## LaScAl4 (space group #216), Sc-site Zr, on 1 of 4 sublattice sites
BLYP results
density of states within about 0.4 eV of the Fermi level: 0.606 states/eV per atom

## ThOsSi3 (space group #107), Si-site Ge (5-fold site), doped with 16.7% germanium
r²SCAN results
density of states within about 0.4 eV of the Fermi level: 0.338 states/eV per atom

## Y3Ag3Al8 (space group #12), Al-site Zn (5-fold site), on 1 of 16 sublattice sites
HSE results
density of states within about 0.4 eV of the Fermi level: 0.238 states/eV per atom

## V7Co (space group Im-3m), Zr substituting for V (next to 8 V), 1 in 28
r²SCAN+rVV10 results
density of states within about 0.4 eV of the Fermi level: 1.236 states/eV per atom

## Cr5B2Ge (space group I4/mcm)
r²SCAN results
density of states within about 0.4 eV of the Fermi level: 0.960 states/eV per atom

## CaMgY2Au4 (space group #166), Ca-site Zr, on 1 of 4 sublattice sites
GGA-PBEsol results
density of states within about 0.4 eV of the Fermi level: 0.560 states/eV per atom

## Sr4Fe4O11 (space group #65), O-site Cl (site 2 of 3), on 1 of 22 sublattice sites
GGA-PBEsol results
remark: not the ground state
density of states within about 0.4 eV of the Fermi level: 0.414 states/eV per atom
spin polarisation near the Fermi level: -32.15 %
net spin moment of the cell: 27.56 μB
largest spin moment on one atom: 2.825 μB

## BaRu2O8 (space group P-1)
r²SCAN+rVV10 results
density of states within about 0.4 eV of the Fermi level: 0.442 states/eV per atom
spin polarisation near the Fermi level: 86.35 %
largest spin moment on one atom: 0.456 μB

## MgLaAu4Zn2 (space group #166)
LDA results
density of states within about 0.4 eV of the Fermi level: 0.421 states/eV per atom

## Ti2Co3Ir3 (space group #166)
GGA-PBEsol results
density of states within about 0.4 eV of the Fermi level: 1.113 states/eV per atom
shear modulus (Hill average): 149.6 GPa
Young's modulus (Hill average): 380.9 GPa
elastic constant C11: 529.7 GPa
elastic constant C12: 179.2 GPa
elastic constant C13: 140.4 GPa

## Sr2Rh4AgSn3 (space group #115), neutral Ar at an interstitial site, supercell size: 30 atoms
HSE results
density of states within about 0.4 eV of the Fermi level: 0.346 states/eV per atom

## Zr6MnSn2 (space group #189), neutral antisite Zr on the Sn sublattice, supercell size: 27 atoms
r²SCAN results
density of states within about 0.4 eV of the Fermi level: 1.019 states/eV per atom

## BaSrSnGe (space group C2)
optB86b-vdW results
density of states within about 0.4 eV of the Fermi level: 0.436 states/eV per atom

## Ge3C2 (space group #119), neutral missing Ge atom (site 1 of 4), supercell size: 50 atoms
HSEsol results
density of states within about 0.4 eV of the Fermi level: 0.143 states/eV per atom

## BaPdBiSb (space group #11), neutral Pd self-interstitial, supercell size: 32 atoms
HSE results
density of states within about 0.4 eV of the Fermi level: 0.320 states/eV per atom

## La2PdZn (space group #11), neutral missing La atom (next to 3 Pd and 4 Zn), supercell size: 32 atoms
r²SCAN results
density of states within about 0.4 eV of the Fermi level: 0.897 states/eV per atom

## Ir2Ni3Cu3Al8 (space group #99), Cu-site Ag (next to 8 Al, 1 Cu and 5 Ir), on 1 of 6 sublattice sites
GGA-PBEsol results
density of states within about 0.4 eV of the Fermi level: 0.345 states/eV per atom

## La4AsTe3 (space group I4/mmm), Cl substituting for Te (site 1 of 2), 8.33% Cl
HSE results
density of states within about 0.4 eV of the Fermi level: 0.429 states/eV per atom

## ordered Hf0.75Ti0.25Se1.5Te0.5 (space group #10), Te-site S, on 1 of 4 sublattice sites
r²SCAN+D3(BJ) results
remark: doubtful: the cells may differ in a second way, such as a distortion that only some of them made, so their differences needn't come from the stated change
density of states within about 0.4 eV of the Fermi level: 0.209 states/eV per atom

## orthorhombic SrCuO2, O-site S (3-fold site), on 1 of 16 sublattice sites
GGA-PBEsol results
density of states within about 0.4 eV of the Fermi level: 0.171 states/eV per atom

## ScCu5Ga7 (space group #5), neutral C at an interstitial site, supercell size: 26 atoms
LDA results
density of states within about 0.4 eV of the Fermi level: 0.273 states/eV per atom

## Ta2NbIn2Se6 (space group C2)
HSE results
density of states within about 0.4 eV of the Fermi level: 0.254 states/eV per atom

## VCr2AlB4 (space group Pmmm), W substituting for V, 1 in 4
GGA-PBEsol results
density of states within about 0.4 eV of the Fermi level: 0.378 states/eV per atom

## NpS (space group Fm-3m), neutral S vacancy, 32-atom cell
GGA-PBEsol results
density of states within about 0.4 eV of the Fermi level: 2.851 states/eV per atom
spin polarisation near the Fermi level: 75.95 %
net spin moment of the cell: 61.84 μB
largest spin moment on one atom: 3.335 μB